Task: estimate the DFT-r2SCAN result for V_Sc⁰ in hexagonal ScMn6Ge6 (P6/mmm, no. 191) (Sc-rich).
Answer: formation energy without structural relaxation 3.92 eV and change in net magnetic moment 0.0 μ_B